Calculated properties

compound; space group; theory; energy relative to the P2 structure [meV/atom]
SnGe; F-43m, no. 216; PET-MAD-S 1.6 (machine-learned potential); -264.9